Simulation summary

| Compound | Symmetry | Case | Theory | Remark | Result | experimental value |
|---|---|---|---|---|---|---|
| C40 TaSi2 | P6422 | (0001) surface, 13.1 Å film | PBE | doubtful: it includes the strain energy of another functional's geometry | specific surface energy 2.3 J m-2 | - |
| wurtzite InSb | - | (11-20) face, 9.4-Å-thick slab | LDA | - | VBM depth below vacuum 4.9 eV | InSb (F-43m): ionisation energy = 4.9 eV |
| Bi2Te3 | R-3m | 2D form, 1L | PBE+D3 | - | electron affinity 4.4 eV | Bi2Te3 (R-3m): electron affinity = 5.2 eV |
| 3R-MoS2 | R3m | - | PBE | - | calculated electronic band gap 0.8 eV | - |
| In4Ga2Se5S | Cm | 2D form, 1L | PET-MAD-S 1.6+D3(BJ) (machine-learned potential) | - | E_f -0.6 eV atom⁻¹ | - |
| NbW2S6 | - | Cl substituting for S (next to 1 Nb and 2 W) in a sheet, 1 of 30 replaced | optB88-vdW | - | DOS within ~0.4 eV of EF 0.285 states/eV per atom | - |
| ordered Ba0.5Sr0.5 | Cmmm | - | revPBE+D3(BJ) | doubtful: it includes the strain energy of another functional's geometry | E_f 0.0 eV atom⁻¹ | - |
| BaTi2As2O | P4/mmm | F substituting for O, 1 in 4 | PBE | - | DOS within ~0.4 eV of EF 0.630 states/eV per atom | - |
| LiAgFeNi3O8 | R3m | - | PBE+U | - | magnetic moment per atom 0.4 μB per atom | - |
| In2GaAlSe4S2 | P1 | - | r2SCAN | - | E_f -0.7 eV atom⁻¹ | - |
| Al4InGaTe3Se3 | - | 2D form | revPBE | - | calculated electronic band gap 1.9 eV | - |
| SrPd2P2 | I4/mmm | (100) surface, 6.3 Å film | r2SCAN | - | vacuum work function 3.7 eV | - |
| ordered InTe0.5Se0.5 | R3m | - | PBE+D3(BJ) | - | lowest zone-center optical phonon frequency (negative if imaginary) 34.37 cm^-1 | - |
| TiSnS4 | P3m1 | V substituting for Sn, 1 in 4 | PBE+D3(BJ) | - | cell parameter a 3.500 angstrom; unit cell dimension c 11.32 angstrom; ⟨dNN⟩ (dopant site, 6-fold coordination) 2.394 angstrom; relative change in volume per atom -3.104 % | - |
| GeSiO4 | P21/c | neutral O vacancy (next to 1 Ge and 2 Si), 36-atom cell | PBE | - | average outward relaxation of the first-neighbor shell around the defect -0.023 angstrom; displacement d_max of the most displaced host atom 0.314 angstrom | - |
| AgCrS2 | R3m | neutral S vacancy (6-fold site), biaxially strained by -2% in the (0001) plane, cell of 28 atoms | LAK | - | net spin magnetization integrated over the cell 21 μ_B; largest local spin magnetic moment μ_spin 3.074 μ_B | - |
| YSc2Al2N5 | C2/m | neutral H interstitial, supercell of 30 atoms | PBE | - | largest local spin magnetic moment μ_spin 0.107 μ_B | - |
| ordered NbS1.5Se0.5 | P3m1 | - | PBE | doubtful | DOS within ~0.4 eV of EF 0.686 states/eV per atom | - |
| WMn2Sn | Fm-3m | (110) face, 6.5-Å-thick slab | PET-OMat-S (machine-learned potential) | - | specific surface energy 1.7 J m-2 | - |
| CoWP | Pnma | - | PBEsol | - | DOS within ~0.4 eV of EF 0.610 states/eV per atom | - |
| zircon-type LuVO4 | - | (110) face, 10.0-Å-thick slab | r2SCAN | - | mean nearest-neighbour distance 1.790 angstrom; film thickness (nucleus to nucleus) 9.390 angstrom; minimum distance between any two atoms 1.695 angstrom | - |
| pyrite-type PdSe2 | - | As substituting for Se, 1 of 16 replaced | optB88-vdW | - | DOS within ~0.4 eV of EF 0.552 states/eV per atom | - |
| MnSb2F12 | P-1 | sheet, 1 layer | LAK | - | magnetic moment per atom 0.3 μB per atom | - |
| Mg2ZnO3 | P-3m1 | neutral O vacancy (next to 6 Mg), under +1.2% of biaxial strain in the (0001) plane ({111} on the underlying cubic axes), 24-atom cell, from the pure elements | PBE+D3 | doubtful: it includes the strain energy of another functional's geometry | ΔEf 7.0 eV | - |